| formula | case | functional | remark | result |
|---|---|---|---|---|
| α-quartz SiO2 | Ga–H defect pair (Ga_Si–H_i), μ_tot(q = +1) = 1 μB, μ_tot(q = 0) = 0 μB | DD-r2SCAN + one-dimensional multiphonon theory with HSE06 coupling | from an extrapolated curve; such values missed their lab check badly, and real capture can be far faster | direct multiphonon capture cross-section at 300 K (hole capture at charge 0) 8.3e-15 cm² |
| the gas-phase ion-pair formation e⁻ + HfCl(OMe) → Hf(OMe)⁺ + Cl⁻ + e⁻ | - | r2SCAN-D4//ωB97X-D3(BJ) | not checked against measurements; the spin-orbit correction may lower a closed shell slightly too much | thermochemical threshold energy at 0 K 7.80 eV |
| diamond(100)-(2×1), with one H on each dimer atom | surface C atom (bonded to 4 C; 1.6 Å below the surface's top heavy atom; one of 8 alike) | PBEsol ΔSCF on r2SCAN+rVV10 geometries | - | core-level C 1s binding energy (from the vacuum level, calibrated to one measured line) 288.75 eV |
| gaseous ZrHCl2⁺ | singlet, cation of: dichlorohydridozirconium | ωB97X-D3(BJ) | - | harmonic wavenumber (mode 1 of 6 in ascending order) 111 cm-1; harmonic wavenumber (mode 2 of 6 in ascending order) 337 cm-1; harmonic wavenumber (mode 3 of 6 in ascending order) 455 cm-1; harmonic wavenumber (mode 4 of 6 in ascending order) 484 cm-1; harmonic wavenumber (mode 5 of 6 in ascending order) 553 cm-1; harmonic wavenumber (mode 6 of 6 in ascending order) 1864 cm-1 |